ThPb3Na2S6 [C2/m] was studied in r2SCAN+rVV10 shifted to the HSE06 gap, where its theoretical absorption edge offset above Eg equals 0.45 eV, its energy at which direct absorption first reaches 10 per micrometre equals 3.43 eV, its absorption coefficient at 589 nm from direct transitions equals 0.00 per μm and its theoretical maximum power conversion efficiency of a 0.5 μm thick solar cell from direct absorption equals 4.8 %.

Within r2SCAN+rVV10 shifted to the HSE06 gap, AmZnCl4 [I41/a] is found to have a theoretical absorption edge offset above Eg of 0.27 eV, an energy at which direct absorption first reaches 10 per micrometre of 2.93 eV, an absorption coefficient at 589 nm from direct transitions of 0.00 per μm and a theoretical maximum power conversion efficiency of a 0.5 μm thick solar cell from direct absorption of 8.4 %.

InCa2Cs3Cl9 [P-3m1] was studied in r2SCAN+rVV10 shifted to the HSE06 gap, where its theoretical absorption edge offset above Eg equals 0.15 eV, its energy at which direct absorption first reaches 10 per micrometre equals 4.30 eV, its absorption coefficient at 589 nm from direct transitions equals 0.00 per μm and its theoretical maximum power conversion efficiency of a 0.5 μm thick solar cell from direct absorption equals 2.0 %.

Within r2SCAN shifted to the HSE06 gap, Sr7SiN6 [Pbcn] is found to have a theoretical absorption edge offset above Eg of 0.31 eV, an energy at which direct absorption first reaches 10 per micrometre of 3.11 eV, an absorption coefficient at 589 nm from direct transitions of 0.00 per μm and a theoretical maximum power conversion efficiency of a 0.5 μm thick solar cell from direct absorption of 11.9 %.

Within r2SCAN shifted to the HSE06 gap, PdAlCr4S8 [I-4m2] is found to have a theoretical absorption edge offset above Eg of 0.05 eV, an energy at which direct absorption first reaches 10 per micrometre of 1.78 eV, an absorption coefficient at 589 nm from direct transitions of 5.3 per μm and a theoretical maximum power conversion efficiency of a 0.5 μm thick solar cell from direct absorption of 29.6 %.

AlAgRb2As2 [Ibam] was studied in r2SCAN+rVV10 shifted to the HSE06 gap, where its theoretical absorption edge offset above Eg equals 0.26 eV, its energy at which direct absorption first reaches 10 per micrometre equals 2.51 eV, its absorption coefficient at 589 nm from direct transitions equals 4.0 per μm and its theoretical maximum power conversion efficiency of a 0.5 μm thick solar cell from direct absorption equals 25.5 %.

PaFr3S4 [Cmmm] was studied in r2SCAN+rVV10 shifted to the HSE06 gap, where its theoretical absorption edge offset above Eg equals 0.71 eV, its energy at which direct absorption first reaches 10 per micrometre equals 3.33 eV, its absorption coefficient at 589 nm from direct transitions equals 0.00 per μm and its theoretical maximum power conversion efficiency of a 0.5 μm thick solar cell from direct absorption equals 3.7 %.

Within r2SCAN shifted to the HSE06 gap, Hf2ZrNi4Sb4 [I-42m] is found to have a theoretical absorption edge offset above Eg of 0.43 eV, an energy at which direct absorption first reaches 10 per micrometre of 1.69 eV, an absorption coefficient at 589 nm from direct transitions of 44 per μm and a theoretical maximum power conversion efficiency of a 0.5 μm thick solar cell from direct absorption of 18.9 %.